r2SCAN run on Ta₂CoAl₃(101̄0) surface (space group P6₃/mmc), 4.4 Å thick film (remark: doubtful) finished: work function = 4.24 eV
HSE06 run on La₅Ru₂Zn (space group Fmmm), Ba_{La} center (3-fold site), 1 out of 20 finished: D(E) averaged from about 0.4 eV below to about 0.4 eV above EF = 0.733 states/eV per atom
PET-MAD-S 1.6 (machine-learned potential) run on SrZn₂AlSi (space group I4mm) finished: formation energy = -0.33 eV per atom
PET-MAD-S 1.6 (machine-learned potential) run on HfPo (space group P6₃/mmc), V_{Hf}⁰ center, in the hafnium-rich limit, using a cell of 36 atoms finished: E_form = -2.35 eV